Calculated properties

tetragonal Pt3Co2 (I4/mmm, No. 139), (110) face, 7.6 Å thick layer; HSE06; work function: 4.93 eV
orthorhombic TlHg2WF6 (Immm, No. 71); OFR2; density of states within about 0.2 eV of the Fermi level: 1.554 states/eV per atom
monoclinic Ag5Au7 (C2/m, No. 12); BEEF-vdW; density of states within about 0.4 eV of the Fermi level: 0.267 states/eV per atom
tetragonal GaCuZnBeSe4 (I-4, No. 82); PBEsol; mean electron mass: 0.12 electron masses
L12 titanium trialuminide; OFR2; volume: 15.3 Å³ per atom
monoclinic V3Ti5C2N2 (Cm, No. 8), (010) face, 6.8 Å thick layer; SOGGA; net moment: 0.17 μB per atom
orthorhombic NiRhNb (Amm2, No. 38); r2SCAN+rVV10; volume: 13.9 Å³ per atom
Ti3Zn3N (Fd-3m); PBEsol+DMFT; largest lasting moment of a d shell in the paramagnet: 0.237 μB; largest instantaneous moment of a d shell: 1.636 μB